DFT results

Compound	Case	Theory	Remark	Quadrupole coupling C_Q of ²H [MHz]	Field-gradient asymmetry η
amorphous InGaZnO₄ generated with a cooling rate of 270 K/ps	H atom (of a hydroxyl; nearest O at 1.002 and 1.67 Å; its O has Ga at 1.89 Å (which has 5 O), In at 2.27 Å (6 O), Ga at 2.31 Å (5 O)) at interstitial H (charge +1; as a hydroxyl; nearest metals Ga at 2.5 Å, Ga at 2.6 Å, Ga at 2.7 Å, In at 2.8 Å and Zn at 2.8 Å)	r²SCAN	such values missed their lab check, which had only other elements; a learned potential made the glass	0.188	0.07